RhSbS (P213); r2SCAN; mean LO phonon frequency ωLO 28 meV
CrZnO4 (Cmcm, no. 63); r2SCAN; mean LO phonon frequency ωLO 52 meV
gamma-Y2Si2O7; r2SCAN; mean LO phonon frequency ωLO 71 meV
TeO2 (P-1, no. 2); r²SCAN+rVV10 and r²SCAN; mean LO phonon frequency ωLO 60 meV
rock-salt CaSe (Fm-3m, no. 225); r²SCAN+rVV10 and r²SCAN; mean LO phonon frequency ωLO 33 meV
gahnite (Al2ZnO4); r2SCAN; mean LO phonon frequency ωLO 93 meV
LuBi3O6 (R-3); r2SCAN; mean LO phonon frequency ωLO 49 meV
ZrPbO3 (Pba2, no. 32); r2SCAN; mean LO phonon frequency ωLO 47 meV
cubic double perovskite NbAlSr2O6; r2SCAN; mean LO phonon frequency ωLO 77 meV
Sb4O5Br2 (P21/c); r2SCAN; mean LO phonon frequency ωLO 32 meV
ZnCu2SiSe3S (Cm, no. 8); r2SCAN; mean LO phonon frequency ωLO 32 meV
ZnLa6Ge2S14 (P3, no. 143); r2SCAN; mean LO phonon frequency ωLO 28 meV
NbInO3 (R-3, no. 148); r2SCAN; mean LO phonon frequency ωLO 51 meV
BaNiN3 (C2/m); r2SCAN; mean LO phonon frequency ωLO 31 meV
brannerite-type ZnV2O6 (C2/m); r2SCAN; mean LO phonon frequency ωLO 63 meV
Li3As (P63/mmc, no. 194); r2SCAN; mean LO phonon frequency ωLO 41 meV
Ga2Ca5As6 (Pbam, no. 55); r2SCAN; mean LO phonon frequency ωLO 28 meV
GaInMgSe4 (I-4, no. 82); r²SCAN+rVV10 and r²SCAN; mean LO phonon frequency ωLO 28 meV
type-II clathrate Ge (Fd-3m); r2SCAN; mean LO phonon frequency ωLO 19 meV
PbAs2O6 (P-31m, no. 162); r2SCAN; mean LO phonon frequency ωLO 48 meV
spinel In2CdO4; r2SCAN; mean LO phonon frequency ωLO 62 meV
AgY5S8 (I-4, no. 82); r2SCAN; mean LO phonon frequency ωLO 34 meV
Ga2Mg3Se6 (R3, no. 146); r²SCAN+rVV10 and r²SCAN; mean LO phonon frequency ωLO 32 meV
LiGaSi (F-43m); r2SCAN; mean LO phonon frequency ωLO 43 meV
Ga7AlAs8 (F-43m); r2SCAN; mean LO phonon frequency ωLO 36 meV
Sb2Te2Se (R3m); r²SCAN+rVV10 and r²SCAN; mean LO phonon frequency ωLO 16 meV
CaBa2Te3 (P-3m1, no. 164); r²SCAN+rVV10 and r²SCAN; mean LO phonon frequency ωLO 20 meV
Sn2BaS3 (P21/m, no. 11); r²SCAN+rVV10 and r²SCAN; mean LO phonon frequency ωLO 26 meV
InYTe3 (Ama2, no. 40); r²SCAN+rVV10 and r²SCAN; mean LO phonon frequency ωLO 21 meV
Al2TeS4 (I4/m, no. 87); r2SCAN; mean LO phonon frequency ωLO 34 meV